{"formula": "Ta5N6", "sg": "P63/mcm", "case": "Ge on Ta's site, the lowest of the inequivalent sites", "xc": "DFT (r2SCAN)", "Bader charge of Ge [e]": 1.84, "magnetic moment of Ge [μB]": 0, "relaxation volume [Å³]": -0.2, "shortest Ge-N distance [Å]": 2.07}